Computed values

Within r²SCAN+rVV10 with HSE06 band edges, a Tl(Pb) center in alpha-lead monoxide (remark: further charges may be stable) is found to have a transition level above valence band (0/-1) of 0.48 eV and a transition level below conduction band (0/-1) of 1.42 eV.
A random substitutional alloy of CaV1.5Al0.5O4 in P21/c was studied in r²SCAN+U, where its volume equals 10.3 Å³ per atom.
A random substitutional alloy of Pb0.867Cu0.133S in Fm-3m was studied in r²SCAN+rVV10 (remark: The cell didn't keep the structure that is given, since its atoms moved up to 1.4 Å from their sites, so its values are those of a distorted form), where its mixing energy equals 54.9 meV/atom, its interaction parameter equals 0.950 eV per shared site, its net spin moment equals 0.01 μB/atom, its density equals 7.27 g/cm³ and its volume above Vegard's law equals 3.4 %.
The (01-1) facet of As2Te3O11 in P-1 (terminated by Te3O8 over 3 O) was studied in r²SCAN+rVV10, where its outer atoms move out from slab middle (O) equals 0.02 Å and its outer atoms move out from slab middle (Te) equals -0.01 Å.
Within r²SCAN+rVV10, the (012) facet of Sb2F13 in P-1 (terminated by F over F, F, F and F) (remark: The work function lies outside the usual range, so it may be wrong) is found to have a work function of 10.06 eV.
Within r²SCAN with HSE06 band edges, O vacancy in Sr2Zr3O8 in C2/m (site 4i at 0.4 0 0.55) (remark: further charges may be stable) is found to have an emission width at 300 K (hole capture at charge +1) of 0.65 eV.
A Sr(La) center in Ruddlesden-Popper SrLa2Al2O7 was studied in r²SCAN with HSE06 band edges (remark: further charges may be stable), where its zero phonon line (electron capture at charge 0) equals 3.64 eV, its relaxation energy (electron capture at charge 0) equals 0.86 eV, its mean phonon energy (electron capture at charge 0) equals 64 meV, its lower bound on the Huang Rhys factor (electron capture at charge 0) equals 13.4, its classical barrier to nonradiative capture (electron capture at charge 0) equals 2.25 eV and its emission peak if radiative (electron capture at charge 0) equals 2.78 eV.
Interstitial Mo in Pr2MoB2O9 in P-1 was studied in HSE (remark: 4f levels left out), where its transition level above valence band (+1/0) equals 2.88 eV, its transition level below conduction band (+1/0) equals 1.85 eV, its transition level above valence band (0/-1) equals 4.05 eV, its transition level below conduction band (0/-1) equals 0.69 eV, its transition level above valence band (-1/-2) equals 4.41 eV and its transition level below conduction band (-1/-2) equals 0.32 eV.
Within r²SCAN+U, the (100) facet of ScCrF6 in Fm-3m (terminated by F over ScCrF4, from the bulk band edges) is found to have an ionization potential of 8.91 eV.
A P(i) center in Li4SrP2 in R-3m (growth conditions most conducive to defect formation) was studied in r²SCAN with HSE06 band edges (remark: further charges may be stable), where its formation energy with Fermi level at valence band top (charge +3) equals 0.92 eV, its formation energy with Fermi level at valence band top (charge +2) equals 1.16 eV, its formation energy with Fermi level at valence band top (charge +1) equals 1.53 eV, its formation energy with Fermi level at valence band top (charge 0) equals 1.81 eV and its formation energy with Fermi level at valence band top (charge -1) equals 2.35 eV.
The (10-10) surface of La3TiSb5 in P63/mcm (ending in La over Sb) was studied in r²SCAN+rVV10, where its surface energy equals 0.76 J/m².
Within r²SCAN+U, a neutral O vacancy in BaV4O9 in P2/c (site 4g at 0.11 0.36 0.65, O-rich) is found to have a formation energy of 3.76 eV.